Calculated properties

With HSE06-D3(BJ)//r²SCAN+rVV10, we obtain for the reaction O-H* + Ru(PhEt)(Et-chd) → O-Ru(PhEt)(Et-chd·H)* (Ru(PhEt)(Et-chd) = (1-ethyl-1,4-cyclohexadiene)(ethylbenzene)ruthenium) at a full inhibitor layer of (dimethylamino)trimethylsilane (bound by SiMe3(NMe2) + H* → SiC3H9* + C2H7N; 0.7 per nm²) on methylated amorphous SiO2 (a model of SiOCH), with 2.8 Si-CH3 and 1.4 OH per nm² (1.45 nm² cell) (remark: not checked against measurements; one patch of a glass that a learned potential made; the slab may have a lower form) a ΔE, separated reactants → adsorbed products of -0.05 eV.
With ωB97M-V//ωB97X-D3(BJ), we obtain for the gas-phase dissociation Mo(CO)4(NH3)⁻ → Mo(CO)3(NH3)⁻ + CO (remark: not checked against measurements) a dissociation energy (T = 0 K) of 1.79 eV.
Calculations on the isolated neutral Ni–Sr diatomic system (lowest-energy electronic state found) with scalar-relativistic r²SCAN yield an energy difference ΔE between the second-lowest and lowest electronic configurations found at a separation of 1.5 Å of 0.97 eV and an energy difference ΔE between the second-lowest and lowest electronic configurations found at a separation of 1.6 Å of 0.98 eV.
Calculations on Mo(CO)6 adsorbed on a full inhibitor layer of butylamine (bound by BuNH2 → C4H10N* + ½ H2; 6.1 per nm²) on pristine W(110) (A = 1.48 nm² per cell) with r²SCAN+rVV10 yield a shortest distance from the molecule's O to an inhibitor's H of 2.62 Å, a height of the precursor's Mo relative to the undisturbed layer's topmost non-H atom of 4.0 Å and a q_Bader of the adsorbed molecule of -0.08 e.
With ωB97X-D3(BJ), we obtain for the product complex of the gas-phase protolysis Nb((CH3)3CN)(N(CH3)2)3 + HCl → Nb((CH3)3CN)(N(CH3)2)2Cl + HN(CH3)2 (singlet) an entropy relative to the separated reactants at 298 K and 1 bar of -151.8 J/(mol K) and a q_Hirshfeld (first reactant fragment) of 0.21 e.
With PBE0-D3(BJ)//ωB97X-D3(BJ), we obtain for the gas-phase ion-pair formation e⁻ + ZrCl4(OMe2) → ZrCl4⁻ + Me2O⁺ + e⁻ (remark: not checked against measurements) a thermochemical threshold Eth(0 K) of 8.68 eV.
With rev-vdW-DF2//r²SCAN+rVV10, we obtain for the reaction Zr(hfac)3* + F* + Hhfac(g) → Zr(hfac)4* + HF(g) at the added Zr atom (originally bonded to 6 F) on β-ZrF4(100) with one additional formula unit of ZrF4 (surface area of 1.54 nm² per cell) (remark: not checked against measurements; a state may be metastable; crowded by its periodic images) a ligand-uptake reaction energy of 0.66 eV.
Calculations on gaseous MeCH=NH⁺ (doublet, cation of: ethanimine) with ωB97X-D3(BJ) yield a zero point energy (ZPE) of 1.786 eV, a lowest harmonic frequency of 166 cm^-1 and a largest harmonic wavenumber of 3564 cm^-1.